Calculations on the reaction HCHO(a) → CH₂(a) + O(a) on Al-terminated γ-TiAl(110) with rev-vdW-DF2 (remark: this method missed its lab check; a structure isn't fully relaxed) yield an activation barrier from the adsorbed reactant of 0.68 eV and an energy of the transition state relative to the gas-phase reactant of -1.47 eV.
With a collision-limit estimate on r2SCAN-D4//PBE0-D3(BJ), we obtain for the gas-phase reaction AlMeCl2(py) → AlMeCl2 + pyridine (py: pyridine) (remark: not checked against measurements) a log10 of an upper bound on the high-pressure rate constant in s⁻¹ (200 °C) of 2.2, a log10 of an upper bound on the high-pressure rate constant in s⁻¹ (300 °C) of 5.0 and a log10 of an upper bound on the high-pressure rate constant in s⁻¹ (400 °C) of 7.0.